With LDA on r2SCAN+rVV10 geometries, we obtain for a free-standing (100) film of 6 cation layers cut from polar orthorhombic (Pca21) HfO2 (polar axis c, 1×2 cell, bare, doped with 2 Sc for Hf and 1 O vacancy per 51 Å² cell, dopants in the middle layers) (remark: not checked against measurements; the doped film is only metastable; includes a rearrangement of a face) a scandium dissolution energy (bixbyite Sc2O3 in, monoclinic HfO2 out) of 0.557 eV per Sc and an absolute change on doping in the vacuum-level difference between the two faces of 0.23 eV.